Q: What does HSE06 give for Pt<sub>Co</sub> in calcium ruthenium cobalt silicide (CaRuCoSi<sub>2</sub>) in I-4m2, #119 (1 out of 5) (remark: doubtful: it includes the strain energy of another functional's geometry)?
A: The ΔE<sub>sub</sub> is -2.13 eV.

Task: estimate the MACE-MPA-0+D3(BJ) (machine-learned potential) result for Hg substituting for Al in Ba2CaAl2As4 in P-1 (1 in 8).
Answer: ΔE<sub>sub</sub> 0.90 eV

Task: estimate the PBEsol result for Lu substituting for Pt in half-Heusler TiPtGe in F-43m (1 in 8).
Answer: ΔE<sub>sub</sub> 1.78 eV

Q: What does MS-PBEl give for Pd<sub>Rh</sub> in intermetallic Hf<sub>2</sub>RuRh in Fm-3m, #225 (1 out of 8) (remark: doubtful: it includes the strain energy of another functional's geometry)?
A: The ΔE<sub>sub</sub> is 0.52 eV.

Task: estimate the r2SCAN result for Se substituting for Te (next to 2 Be and 2 Zn) in BeZn3Te4 in P-4m2 (1 in 16).
Answer: ΔE<sub>sub</sub> -0.47 eV

Task: estimate the HSE06 result for Ag<sub>Mg</sub> in MgGeP<sub>2</sub> in I-42d, #122 (1 out of 10) (remark: doubtful: it includes the strain energy of another functional's geometry).
Answer: ΔE<sub>sub</sub> 2.31 eV

Task: estimate the vdW-DF result for As<sub>O</sub> (next to 2 Cu) in barium copper oxide (Ba<sub>2</sub>CuO<sub>3</sub>) in Immm, #71 (1 out of 15) (remark: doubtful: it includes the strain energy of another functional's geometry).
Answer: ΔE<sub>sub</sub> 5.47 eV

Task: estimate the SG4 result for Cl<sub>Se</sub> (next to 3 Ta) in a sheet of tantalum molybdenum selenide (TaMoSe<sub>4</sub>) (1 out of 24) (remark: doubtful: it includes the strain energy of another functional's geometry).
Answer: ΔE<sub>sub</sub> -0.58 eV

Q: What does PBEsol give for Zn<sub>Ga</sub> in barium gallium germanide (Ba<sub>3</sub>Ga<sub>2</sub>Ge<sub>2</sub>) in Immm, #71 (1 out of 10)?
A: The ΔE<sub>sub</sub> is 0.53 eV.

Task: estimate the MS-PBEl result for Sb<sub>Pd</sub> in barium palladium chloride (BaPdCl<sub>4</sub>) in Pbcn, #60 (1 out of 4) (remark: doubtful: it includes the strain energy of another functional's geometry).
Answer: ΔE<sub>sub</sub> 0.01 eV

Q: What does optPBE-vdW give for In<sub>Sn</sub> in SnH<sub>2</sub>F<sub>2</sub> in P2<sub>1</sub>, #4 (1 out of 6) (remark: doubtful: it includes the strain energy of another functional's geometry)?
A: The ΔE<sub>sub</sub> is 1.24 eV.

Q: What does HSE06 give for Pd<sub>Co</sub> in intermetallic ScZrRuCo in F-43m, #216 (1 out of 8) (remark: doubtful: it includes the strain energy of another functional's geometry)?
A: The ΔE<sub>sub</sub> is -6.03 eV.

Task: estimate the HSE06 result for Sn substituting for Ga (site 2 of 3) in Ga3Al5As7Sb in Cm (1 in 6) (remark: doubtful).
Answer: ΔE<sub>sub</sub> 1.80 eV

Q: What does r2SCAN give for W<sub>Ca</sub> in strontium calcium gallium silicide (SrCaGaSi) in Amm2, #38 (1 out of 7)?
A: The ΔE<sub>sub</sub> is 4.33 eV.

Q: What does r2SCAN give for Ta<sub>Nb</sub> in nickel niobium phosphide (NiNbP<sub>2</sub>) in P6<sub>3</sub>/mmc, #194 (1 out of 8)?
A: The ΔE<sub>sub</sub> is 0.25 eV.

Q: What does r2SCAN give for Al<sub>Sn</sub> in ordered Sn<sub>0.5</sub>Si<sub>0.5</sub>C in R3m, #160 (1 out of 7)?
A: The ΔE<sub>sub</sub> is -1.94 eV.

Q: What does TM give for P<sub>Cd</sub> in cinnabar CdTe (1 out of 12) (remark: doubtful: it includes the strain energy of another functional's geometry)?
A: The ΔE<sub>sub</sub> is 1.97 eV.

Q: What does SevenNet-0 (machine-learned potential) give for a lead atom occupying a thallium lattice site (Pb_{Tl}) (site 1 of 2) in RbLaTl2I6 in R3, no. 146 (1-in-6 replacement) (remark: doubtful: it relaxed to a cell whose proportions differ from the given one's by over 8%)?
A: The ΔE<sub>sub</sub> is 0.55 eV.

Q: What does PET-OMat-S (machine-learned potential) give for Tl<sub>Sn</sub> in rock-salt SnSe (1 out of 16)?
A: The ΔE<sub>sub</sub> is 0.05 eV.

Q: What does PBEsol give for Pt<sub>Ag</sub> in intermetallic Ru<sub>6</sub>IrAg in P4/mmm, #123 (1 out of 4)?
A: The ΔE<sub>sub</sub> is -2.05 eV.

Q: What does HSE06 give for Ga<sub>Au</sub> (site 3 of 3) in intermetallic Pd<sub>2</sub>Au<sub>5</sub>Zn in Pbam, #55 (1 out of 20)?
A: The ΔE<sub>sub</sub> is -1.07 eV.

Task: estimate the r2SCAN result for Al<sub>Zn</sub> (next to 4 Au and 4 Zn) in intermetallic ZrAuZn<sub>2</sub> in F-43m, #216 (1 out of 16).
Answer: ΔE<sub>sub</sub> -0.06 eV

Q: What does r2SCAN+SOC give for Ga<sub>Sn</sub> (10-fold site) in intermetallic Pd<sub>2</sub>AgSn<sub>4</sub> in R-3m, #166 (1 out of 16) (remark: doubtful: it includes the strain energy of another functional's geometry)?
A: The ΔE<sub>sub</sub> is -0.10 eV.

Task: estimate the r2SCAN result for Fe substituting for Pt (site 1 of 2) in VPt3S8 in P-3m1 (1 in 9) (remark: doubtful: it includes the strain energy of another functional's geometry).
Answer: ΔE<sub>sub</sub> 0.70 eV

Q: What does WC give for Au<sub>Si</sub> in tantalum silicide (TaSi<sub>2</sub>) in P3<sub>2</sub>12, #153 (1 out of 18) (remark: doubtful: it includes the strain energy of another functional's geometry)?
A: The ΔE<sub>sub</sub> is 1.57 eV.

Q: What does HSE06 give for Sn<sub>Ga</sub> in intermetallic La<sub>4</sub>Ga<sub>2</sub>Al in R-3m, #166 (1 out of 8)?
A: The ΔE<sub>sub</sub> is -0.56 eV.

Q: What does r2SCAN give for Sb<sub>Bi</sub> in Sr<sub>4</sub>PBiO in I4mm, #107 (1 out of 5)?
A: The ΔE<sub>sub</sub> is -0.36 eV.

Q: What does PBEsol give for Ta substituting for Hf in HfZr3WC5 in R3m (1 in 4) (remark: doubtful: the cells may differ in a second way, such as a distortion that only some of them made, so their differences needn't come from the stated change)?
A: The ΔE<sub>sub</sub> is 0.52 eV.

Task: estimate the vdW-DF-cx result for C<sub>S</sub> in Zr<sub>2</sub>PS<sub>2</sub> in R-3m, #166 (1 out of 14) (remark: doubtful: it includes the strain energy of another functional's geometry).
Answer: ΔE<sub>sub</sub> 4.10 eV

Q: What does r2SCAN+D3(BJ)-ATM give for Br<sub>Te</sub> in MgLi<sub>2</sub>GeTe<sub>4</sub> in I-4, #82 (1 out of 16) (remark: doubtful: it includes the strain energy of another functional's geometry)?
A: The ΔE<sub>sub</sub> is -0.85 eV.

Task: estimate the r2SCAN result for N<sub>S</sub> (4-fold site) in iron silver sulfide (Fe<sub>2</sub>AgS<sub>3</sub>) in Cmce, #64 (1 out of 12) (remark: doubtful: the cells may be in different spin or electronic states, so their differences needn't come from the stated change).
Answer: ΔE<sub>sub</sub> 1.24 eV

Q: What does r2SCAN give for Zn substituting for Mg in Mg2TaPd9 in P4/mmm (1 in 8)?
A: The ΔE<sub>sub</sub> is 0.56 eV.